crystal & symmetry & case & method & calculated VBM–CBM gap [eV] \\
\hline
trigonal Ba2NH (11-20) & #164 & 9.6 Å thick layer & LDA & 0.89 \\
orthorhombic BaHOCl (010) & #62 & 7.1 Å thick layer & r²SCAN & 5.00 \\